Simulation summary

With DFT-r2SCAN, we obtain for the (10-17) surface of Ta2W5 [R-3m] a vacuum work function of 4.82 eV.
Calculations on TbAlSi₂(10-13) [P-3m1] with DFT-r2SCAN yield a vacuum work function of 4.16 eV.